r²SCAN on r²SCAN+rVV10 geometries run on a free-standing (110) film of 8 cation layers cut from tetragonal (P42/nmc) ZrO2, indexed on a 3.6 × 3.6 × 5.2 Å cell, with 2 × (O replaced by 2 F) on each face per 26 Å² cell (remark: not checked against measurements; it may have no barrier to the lower form; only metastable) finished: surface energy γ (mean of both faces, relative to the crystal and free HF and H2O at 0 K) = -1.5 J/m², energy above the monoclinic bulk (space group P21/c), with HF and H2O referenced to the free molecules at 0 K = -225.3 meV per cation, ΔE per O → 2 F exchange vs. the bare slab (HF in, H2O out, negative if favorable) = -2.684 eV, absolute electrostatic potential energy difference between the vacuum regions on either side of the slab = 0.00 eV
CCSD(T)//PBE0-D3(BJ) run on gas-phase reaction Si(CF3)Cl3 → SiCl3 + CF3 finished: ΔH_diss(298 K) of the bond = 353.8 kJ/mol
r²SCAN+rVV10 run on polar orthorhombic (Pca21) ZrO2 with Ti on 6.25% of the cation sites, clamped to the polar phase's (001) plane at +1% biaxial strain, in its own lowest orientation, one quasi-random Zr30Ti2O64 cell finished: Ti effective coordination number = 5.4, mean bond length around Ti = 1.986 Å, Zr effective coordination number = 6.6, mean bond length around Zr = 2.145 Å, O effective coordination number = 3.3, mean bond length around O = 2.132 Å
r²SCAN+rVV10 run on unsupported (001) thin film of β-phase (C2/m) Ga2O3 with a thickness of 6 cation layers, indexed on a 12.2 × 3.0 × 5.8 Å cell, 2×1 cell, with 1 × (O added as a peroxide) on each face per 37 Å² cell (remark: not checked against measurements; the k-mesh can miss a band edge) finished: ionization energy averaged over both surfaces = 7.19 eV, average electron affinity (EA) of the top and bottom surfaces = 4.96 eV, calculated band gap (counting any surface states) = 2.2 eV
r²SCAN+rVV10 run on single O adatom on 4% biaxially tensile-strained freestanding monolayer 2H-MoS2 (remark: not checked against measurements) finished: binding energy of the free neutral atom to the sheet (positive if bound) = 3.49 eV
RPBE run on pseudomorphic Al overlayer on Ru(0001) (remark: the same calculation in r2SCAN+rVV10 missed its lab check on wetting) finished: energy cost per film atom of growing monolayer 1 from strain-free bulk metal (negative when wetting is favoured) = -0.85 eV, energy per atom to add ML 2, referenced to strain-free bulk metal = -0.17 eV, energy per atom to add ML 3, referenced to strain-free bulk metal = 0.15 eV, energy per unit area to cover the bare substrate with one monolayer taken from the bulk metal = -2.10 J/m², E_b per atom at 1 ML vs. free atoms (positive = bound) = 4.01 eV, subsurface burial energy of the first monolayer, per atom (negative if burial is favored) = 0.06 eV
r2SCAN run on wurtzite GaN (space group P63mc), Ca on Ga's site next to a vacancy of N, net spin 1 μB at charge +1 and 0 μB at charge 0 finished: mass-weighted structural difference ΔQ = (Σ m_i ΔR_i²)^½ between charge states +1 and 0 = 3.71 amu^½ Å, largest atom displacement on changing charge state, +1/0 = 0.27 Å
a collision-limit estimate on CCSD(T)//PBE0-D3(BJ) run on gas-phase reaction ZrCl3(NHtBu) → ZrCl3 + NHtBu (remark: not checked against measurements) finished: maximum possible log10 k∞ at 200 °C, k∞ in s⁻¹ = -25.6, maximum possible log10 k∞ at 300 °C, k∞ in s⁻¹ = -17.7, maximum possible log10 k∞ at 400 °C, k∞ in s⁻¹ = -12.1
transition-state theory on optB88-vdW//r²SCAN+rVV10 run on bare W(110), reaction Mo(CO)6 → Mo(CO)5* + CO* at a full inhibitor layer of trimethylamine (bound by NMe3 → C3H8N* + ½ H2; 3.4 per nm²), 1.48 nm² cell, gas at 10 Pa (remark: not checked against measurements; from a constrained structure, not a true saddle; other bonds change too; the inhibitors move aside, over an unknown barrier; the top may be a constrained point on the way into the layer; with estimated vibrations) finished: activation energy for reaction out of the adsorbed state from the Arrhenius equation at 250 °C = 0.90 eV, log10 k_fwd (k_fwd in s⁻¹, adsorbed reactant) at 250 °C = 1.7, log10(k_rev/s⁻¹) at 250 °C = -24.6, log10 of the reactive sticking coefficient at 250 °C = -10.2
HSE06+rVV10 on r²SCAN+rVV10 geometries run on one Al atom on a free-standing octahedral (1T) HfS2 monolayer missing one S atom from its upper face (remark: the same calculation in r2SCAN+rVV10 missed its lab check) finished: binding energy at the most stable site, relative to the free atom (positive = bound) = 2.71 eV, saddle-point energy for passing through, measured from the free-atom limit = -0.37 eV, energy at the global minimum site vs. adatom on the pristine sheet = -0.35 eV, E_TS for penetration vs. adatom on the pristine sheet = 1.99 eV
rev-vdW-DF2 on r²SCAN+rVV10 geometries run on Fe single atom on freestanding 1H-MoS2 (monolayer) with a 21.8° tilt grain boundary of 5-7 dislocation cores and S-S bonds (remark: not checked against measurements; a trap on the path costs more to leave; leaving the opening costs more; this method shows no barrier at that structure) finished: penetration barrier through the sheet from the landing site = -0.01 eV
ωB97M-V/C-PCM//B3LYP-D4 run on Sn(OH)3-OSn(OH)3 + 2 HF reaction (aqueous, Sn-O cleavage, SnO2 cluster model), extra explicit H2O: 3, etchant: 1 mol/L, preassociated, pathway: metal binds incoming ligand first (remark: this method missed its lab check; the change with temperature is unreliable; the metal has fewer neighbors than in many solids, so may react far more easily than its film; the metal may hold too few waters; ωB97M-V's barriers on metals are below measured ones; forms with a further bridge, which can be much lower, were left out) finished: log10 of the pseudo-first-order Eyring rate constant per bond in s⁻¹ at 80 °C and 1 mol/L preassociated etchant = 1.7